Calculated properties

DFT (PBEsol) predicts that Cd2HgZn3Te6 (#156) has a calculated energy band gap of 0.39 eV.